Calculated properties

At the r²SCAN level, Ti5Ta2Nb4 (space group C2/m) shows a states at the Fermi level per eV per atom of its element (Ti 3d) of 1.40, a states at the Fermi level per eV per atom of its element (Ta 5d) of 1.02 and a states at the Fermi level per eV per atom of its element (Nb 4d) of 1.13. According to r2SCAN+U shifted to the HSE06 gap, K2Mn(SeO3)2 (space group R-3m) has a refractive index at 589 nm (across c) of 1.86 and a refractive index at 589 nm (along c) of 1.68. At the r²SCAN level, tetragonal TiNi9Sn2 (space group P4/mmm) shows a field gradient Vzz (Ti) of 0.98 ×10²¹ V/m², a field gradient's asymmetry (Ti) of 0.00, a quadrupole coupling size (Ti) of 5.84 MHz, a highest NQR line (Ti) of 1.25 MHz, a field gradient Vzz (Sn) of 1.04 ×10²¹ V/m² and a field gradient's asymmetry (Sn) of 0.00. According to r²SCAN, tetragonal Pd9CuSn2 (space group P4/mmm) has a states at the Fermi level per eV per atom of its element (Pd 4d) of 0.81, a states at the Fermi level per eV per atom of its element (Cu 3d) of 0.40, a states at the Fermi level per eV per atom of its element (Sn 5s) of 0.15 and a states at the Fermi level per eV per atom of its element (Sn 5p) of 0.27.